{"formula": "EuZrF7", "sg": "P21", "xc": "r2SCAN shifted to the HSE06 gap", "zero-frequency electronic refractive index": 1.44, "electronic contribution to the dielectric constant": 2.06, "optical constant n at 589 nm": 1.44, "Δn(λ → ∞)": 0.016, "optical anisotropy Δn (589 nm)": 0.018, "Abbe coefficient": 98}
{"formula": "ordered RaSe0.5S0.5", "sg": "R-3m", "xc": "r2SCAN+rVV10", "Se 4p orbital occupancy per atom": 5.5, "selenium 4p band centre (filled states only, valence band top at zero) [eV]": -0.56, "S 3p orbital occupancy per atom": 5.5, "sulfur 3p band centre (filled states only, valence band top at zero) [eV]": -0.79}
{"formula": "KAgZn2Cl6", "sg": "C2/c", "xc": "r2SCAN+rVV10", "formation energy per atom [eV atom⁻¹]": -1.43}
{"formula": "Ru2O5", "sg": "C2/c", "xc": "HSE06", "electron effective mass m* [m0]": 0.58}
{"formula": "orthorhombic YbCoO3", "xc": "HSE06", "highest Yb on-site moment magnitude within atom-centered spheres [μB]": 0.99}
{"formula": "LaCo3Sn2", "sg": "P63/mmc", "xc": "r²SCAN", "N_5d(EF) of La in states/(eV·La atom)": 0.82, "N_4f(EF) of La in states/(eV·La atom)": 0.092, "N_3d(EF) of Co in states/(eV·Co atom)": 0.94, "N_5s(EF) of Sn in states/(eV·Sn atom)": 0.024, "N_5p(EF) of Sn in states/(eV·Sn atom)": 0.27}
{"formula": "Na3Pb2NpSe6", "sg": "C2/m", "xc": "HSE06", "theoretical VBM–CBM gap [eV]": 0.00}
{"formula": "AgBi6O4(AsO4)4", "sg": "P-1", "xc": "r²SCAN", "m*_DOS (electrons) [m0]": 4.0, "300 K effective density of conduction-band states NC [cm⁻³]": 2e+20, "energy separation to the next conduction band of the same spin [eV]": 2.81, "E_CBM(opposite spin) − E_CBM [eV]": 2.87, "hole effective mass [m0]": 14, "valence-band density-of-states effective mass [m0]": 6.7}
{"formula": "CdFeNpO6", "sg": "P42nm", "xc": "r2SCAN+U shifted to the HSE06 gap", "zero-frequency electronic refractive index": 2.40, "electronic contribution to the dielectric constant": 5.78, "optical constant n at 589 nm": 2.60, "Δn(λ → ∞)": 0.064, "optical anisotropy Δn (589 nm)": 0.050, "direct-transition absorption onset at α = 1 × 10⁴ cm⁻¹ [eV]": 2.46}
{"formula": "L10 PtZn", "xc": "r²SCAN", "plasma frequency [eV]": 7.50, "square root of the mean-square Fermi velocity [×10⁵ m/s]": 10.3, "ρ·λ [×10⁻¹⁶ Ω m²]": 9.32, "smallest intraband plasma frequency [eV]": 6.13, "maximum Drude plasma frequency [eV]": 8.10, "product of resistivity and electron mean free path along the most favourable axis [×10⁻¹⁶ Ω m²]": 7.70}
{"formula": "FrLaHgTe3", "sg": "Cmcm", "xc": "r2SCAN+rVV10", "theoretical minimum direct band gap [eV]": 1.41, "theoretical SOC-corrected band gap [eV]": 1.19, "theoretical min. direct gap (incl. SOC) [eV]": 1.19}
{"formula": "K3PmCl6", "sg": "P21/c", "xc": "r2SCAN+rVV10 shifted to the HSE06 gap", "remark": "4f levels left out", "direct-transition absorption onset at α = 1 × 10⁴ cm⁻¹ [eV]": 6.71, "theoretical absorption onset relative to the band gap [eV]": 0.01, "direct-transition absorption onset at α = 10 × 10⁴ cm⁻¹ [eV]": 6.80, "direct absorption coefficient at 589 nm [per μm]": 0.00, "theoretical maximum power conversion efficiency of a 0.5 μm thick solar cell from direct absorption [%]": 0.0}
{"formula": "CuInF6", "sg": "C2/m", "xc": "r2SCAN+rVV10", "average volume per atom [Å^3/atom]": 12.2}
{"formula": "Zr2Fe3Si", "sg": "P63/mmc", "xc": "r²SCAN", "D(EF) [per eV per atom]": 0.43}
{"formula": "SrMg5Ge2", "sg": "Immm", "xc": "r²SCAN", "D(EF) [per eV per atom]": 0.28}
{"formula": "SrPdAgGe2", "sg": "I-4m2", "xc": "r²SCAN", "Ge 4p orbital occupancy per atom": 3.2, "normalized first moment of the occupied Ge 4p projected density of states about EF [eV]": -2.81}